Computed values

DFT (LDA) predicts that Pb2SnS3 (Immm) (started as Imm2) has a Hill shear modulus of 37.42 GPa, a Young's modulus (Voigt–Reuss–Hill average) of 94.19 GPa, an energy relative to the Immm phase of 0.00 meV/atom, a ν (Hill average) of 0.259, an aggregate compressional wave velocity VP of 3.980 km s⁻¹ and a vt (polycrystal) of 2.271 km s⁻¹.
DD-r2SCANH predicts that rutile SnO2 (P42/mnm) (+0.75% shear strain between [110] and [001]) has a theoretical smallest direct gap of 3.856 eV. When unstrained SnO2 (P42/mnm) is measured, the band gap is 3.54 eV.